Compound; Symmetry; System; Theory; Remark; Result
a shorted capacitor of polar (Pca21) Hf0.5Zr0.5O2 (001) between Ir(001) electrodes; -; 8 cation planes thick, ordered alloy, fcc Ir strained to fit the film, abrupt single-domain model, polarization counted from cubic fluorite; PBEsol on r2SCAN+rVV10 geometries; "the same calculation in r2SCAN+rVV10 missed its lab check; the electrode is strained by up to 7.4%; an electrode reconstructed; includes any change in the interface's bonding"; electron barrier with polarization pointing away from the electrode minus that with it pointing toward the electrode -0.43 eV
amorphous InGaZnO4; -; "O atom (neighbours In at 2.10 Å (which has 5 O), In at 2.12 Å (5 O), In at 2.13 Å (5 O); 2.85 Å from the defect) at an O vacancy (charge +2; the missing O was bonded to 1 In, 1 Ga and 1 Zn; nearest metals Zn at 2.3 Å, In at 2.6 Å, Ga at 2.7 Å, Zn at 3.2 Å and In at 3.4 Å)"; LAK ΔSCF on r2SCAN geometries; "not checked against measurements; a learned potential made the glass; without the cell's charged background, about 0.2 eV higher per unit of positive charge"; ΔEB(O 1s) with respect to the pristine-film O average 0.14 eV
gas-phase reaction S(NEtMe)2 → SH(NEtMe) + MeN=CHMe; -; -; transition-state theory on r2SCAN-D4//PBE0-D3(BJ); not checked against measurements; "log10 of the high-pressure-limit rate constant in s⁻¹ at 200 °C -25.7; log10 of the high-pressure-limit rate constant in s⁻¹ at 300 °C -18.8; log10 of the high-pressure-limit rate constant in s⁻¹ at 400 °C -14.0"
monoclinic (P21/c) ZrO2 with Y on 12.5% of the cation sites and compensating vacancies on 3.12% of the O sites, with the dopants filling adjacent cation planes in turn, normal to the polar phase's b axis; -; stress-free, Zr28Y4O62 cell; r2SCAN+rVV10; not checked against measurements; theoretical VBM–CBM gap (counting any defect levels) 3.96 eV
zircon-type ZrSiO4; -; F atom occupying an O lattice site complexed with a H interstitial defect, lowest-energy configuration for each charge state; DFT-r2SCAN; not checked against measurements; "lowest principal value of the force dipole tensor at defect charge q = 0 (positive when it dilates the crystal) -1.1 eV; P2 (q = 0), elastic dipole tensor eigenvalue with P1 ≤ P2 ≤ P3 (positive for expansion) 2.3 eV; largest principal value of the elastic dipole tensor in charge state 0 (positive for lattice expansion) 10.0 eV"
SiFI(a) → SiI(a) + F(a) on the Si-terminated (112) face of the tetragonal polymorph of MoSi2; -; -; harmonic transition-state theory on r2SCAN+rVV10//rev-vdW-DF2; "the same calculation in rev-vdW-DF2 missed its lab check on barriers; the surface itself rearranges; no saddle was found on the path"; "log10 of the forward rate coefficient in s⁻¹ at 200 °C 5.2; log10 of the forward rate coefficient in s⁻¹ at 300 °C 6.7; log10 of the forward rate coefficient in s⁻¹ at 400 °C 7.7; log10 of the reverse rate coefficient in s⁻¹ per surface site at 300 °C, for unit coverages of the reacting species 3.4"
alpha-Al2O3; R-3c, No. 167; Si atom occupying an Al lattice site complexed with a missing O atom, charge -2, spin 1/2, about C1 symmetry, nucleus: Al with 5 O at 1.79 to 2.16 Å, 2.33 Å from the atom with the most spin; PBEsol on HSE06 geometries; the isotropic part lacks core polarization; "isotropic ²⁷Al HFCC 110 MHz; ²⁷Al dipolar hyperfine coupling b (A∥ = a_iso + 2b) 5.54 MHz"
SiBrCl2_ads → SiBrCl_ads + Cl_ads on silicon-terminated Mo3Si(110); -; -; RPBE//rev-vdW-DF2; not checked against measurements; energy of reaction with all species adsorbed separately 0.16 eV